First-principles data

free-standing (010) slab of polar orthorhombic (Pca21) HfO₂ with 4 cation layers, polar direction c, at the film's own equilibrium in-plane lattice, areas of the bulk-truncated cell, no surface passivation by r2SCAN+rVV10 (remark: not checked against measurements) -> polar displacement in the film's middle as a share of the bulk's (along the bulk's direction) 112 %, polar displacement of the cations relative to the anions in the film's middle (in-plane magnitude) 0.322 Å, polar displacement of the cations relative to the anions in the film's middle (out-of-plane magnitude) 0.000 Å
free-standing (101) slab of polar orthorhombic (Pca21) Hf₀.₅Zr₀.₅O₂ with 8 cation layers, polar axis c, Hf and Zr in alternate planes, with 1 × (O replaced by N on the positive face and H⁺ added on the negative face) per 37 Å² cell by r2SCAN+rVV10 (remark: not checked against measurements) -> polar displacement in the film's middle as a share of the bulk's (along the bulk's direction) 103 %, polar displacement of the cations relative to the anions in the film's middle (in-plane magnitude) 0.210 Å, polar displacement of the cations relative to the anions in the film's middle (toward the positive face) 0.213 Å
free-standing (011) slab of polar orthorhombic (Pca21) ZrO₂ with 8 cation layers, Ps along c, 1 × (OH⁻ on the + face, H⁺ on the − face) adsorbed per cell of area 38 Å² by r2SCAN+rVV10 (remark: not checked against measurements) -> polar displacement in the film's middle as a share of the bulk's (along the bulk's direction) 107 %, polar displacement of the cations relative to the anions in the film's middle (in-plane magnitude) 0.218 Å, polar displacement of the cations relative to the anions in the film's middle (toward the positive face) 0.219 Å
free-standing wurtzite (P6_3mc) GaN(112̄0) slab with 5 cation layers, clean surface by r2SCAN+rVV10 (remark: not checked against measurements) -> polar displacement in the film's middle as a share of the bulk's (along the bulk's direction) 103 %, polar displacement of the cations relative to the anions in the film's middle (in-plane magnitude) 0.661 Å, polar displacement of the cations relative to the anions in the film's middle (out-of-plane magnitude) 0.000 Å